First-principles data

When Mn2O3(OH) [Pmn21] is calculated with r²SCAN+U, the formation enthalpy is -1.72 eV/atom.